compound, symmetry, case, functional, remark, result, experiment
Pt5Cu, "P4/mmm, #123", "neutral interstitial O atom, platinum-rich, 24 atoms/cell", MACE-MPA-0 (machine-learned potential), -, energy of formation 1.34 eV, -
TiMoSe3Te, "P3m1, #156", -, rVV10, -, "near-Fermi-level density of states (DOS, window half-width ≈ 0.4 eV) 0.422 states/eV per atom", -
LiFeAs2O7, "C2, #5", -, HSE, -, computed largest Eg near the Fermi energy 3.650 eV; computed energy of the lowest unoccupied state relative to the highest occupied state 3.650 eV; largest single-site spin moment (m_max) 4.262 μB, "ordered moment 4.28 μB (for Fe, incommensurate spiral structure, neutron powder diffraction)"
CsRb4I5, R-3m, "(11-20) surface, 5.2 Å film", r²SCAN, -, electron affinity 1.25 eV, -
Y2MoWAs6, "Pm, #6", -, MACE-MPA-0 (machine-learned potential), -, highest zone-center phonon frequency of the computed cell 239.9 cm^-1; mixing enthalpy with respect to P21/m YWAs3 and P21/m YMoAs3 1.410 meV atom⁻¹, -
CsTaP2O8, "C2/m, #12", "F atom occupying an O lattice site (site 2 of 3), 1/24 substitution", r²SCAN, -, computed largest Eg near the Fermi energy 3.772 eV; computed energy of the lowest unoccupied state relative to the highest occupied state 0.034 eV, -
Ti2TaMo6, "C2/m, #12", -, vdW-DF2, -, computed band gap 0.00 eV, -
CdGePAs, Cc, "(010) surface, 12.4 Å film", N12, -, electron affinity 4.04 eV, -
Hf2TiSnS8, P3m1, "neutral S vacancy (site 8 of 8), 36-atom cell, from the pure elements", rVV10, doubtful, energy of formation 4.02 eV, -
Zr5Te4, "I4/m, #87", "Se atom occupying a Te lattice site, 1/12 substitution", r2SCAN+SOC, -, "near-Fermi-level density of states (DOS, window half-width ≈ 0.4 eV) 0.632 states/eV per atom", -
Y3Rh4In7, "P-1, #2", "neutral antisite Y on the Rh sublattice (9-fold site), supercell of 28 atoms", GGA-PBEsol, -, "near-Fermi-level density of states (DOS, window half-width ≈ 0.4 eV) 0.532 states/eV per atom", -
YHfIr2, "Immm, #71", -, HSE, -, "near-Fermi-level density of states (DOS, window half-width ≈ 0.4 eV) 0.417 states/eV per atom", -